First-principles data

ZrTi2 (10-10) surface in P6/mmm, hexagonal, 8.1 Å film | DFT (PBE) | density of states N(E) averaged over approximately E_F ± 0.2 eV 1.704 states/eV per atom